DFT results

Compound, Symmetry, Case, Method, Remark, Result
gas-phase reaction AlCl2(NEt2) → AlHCl2 + EtN=CHMe, -, -, ωB97M-V//PBE0-D3(BJ), not checked against measurements, reaction enthalpy at 298 K 161.6 kJ/mol; Gibbs energy of reaction at 298 K and 1 bar 108 kJ/mol; Gibbs energy of reaction at 500 K and 1 bar 68 kJ/mol; Gibbs energy of reaction at 700 K and 1 bar 29 kJ/mol
antiparallel MoSe2-on-WSe2 heterobilayer with AbA CbC stacking, -, "sites lettered from the bottom, anions in capitals, strained to a common lattice, in an applied vertical field D/ε0, positive upward, atoms held fixed, steps are vacuum above minus below, without the applied field's own drop", HSE06 on r²SCAN+rVV10 geometries, not checked against measurements, electrostatic potential step at -2 V/nm -2230.6 mV; electrostatic potential step at 0 V/nm -25.9 mV; electrostatic potential step at 2 V/nm 2178.4 mV
elementary step H2* → 2H* on Mo(110) in the presence of 2.9 (CH3)3CN* per nm², -, 1.75 nm² of surface per periodic cell, harmonic transition-state theory on RPBE//rev-vdW-DF2, an adsorbed state may be short-lived; it may split as it lands, log10 of the forward rate constant in s⁻¹ (200 °C) 13.0; log10 of the forward rate constant in s⁻¹ (300 °C) 13.0; log10 of the forward rate constant in s⁻¹ (400 °C) 13.0
the aqueous equilibrium [Sb(OH)3] + C6H8O7 ⇌ [Sb(C6H6O7)(OH)] + 2 H2O, -, "ligand, in any protonation state: citrate", ωB97M-V/C-PCM//B3LYP-D4 with no outer waters, "not checked against measurements, and ωB97M-V/SMD's mean absolute error on binding constants is 8.1 log units", log10 of the equilibrium constant at 25 °C 5.1
monoclinic IGZO, P2/m, "tungsten-vacancy pair (W(In)–V(Ga)), Ga and Zn ordered in rows, charge +2, spin 1, on the In site with 6 O at a mean 2.19 Å, about C1 symmetry, nucleus: Ga with 5 O at 1.82 to 2.16 Å, 2.16 Å from the atom with the most spin", hybrid DFT (HSE06), the isotropic part lacks core polarization, isotropic ⁶⁹Ga hyperfine coupling a -25.7 MHz; axial ⁶⁹Ga hyperfine coupling b (A∥ = a + 2b) -0.32 MHz
zinc-blende AlAs, F-43m, "S on As's site, charge +1, no free-carrier scattering, 1e20 defects/cm³, 300 K, relaxation-time approximation", r²SCAN + T-matrix and Boltzmann transport, this method missed its lab check on dopants that give free carriers; the defect's scattering is probably a little low, phonon frequency (below which 50% of the heat is carried) 2.0 THz; phonon mean free path (below which 50% of the heat is carried) 370 nm
the reaction CH3OH* → CH2OH* + H* on Ru(10-15), -, -, optB88-vdW//rev-vdW-DF2, not checked against measurements, reaction energy (each species adsorbed separately) -0.37 eV
transfer of one hydrogen atom from adsorbed NH2NH to the Mo/N-terminated β-Mo2N(001) surface to leave adsorbed NHNH, -, -, optB88-vdW//rev-vdW-DF2, not checked against measurements, reaction energy (each species adsorbed separately) -0.68 eV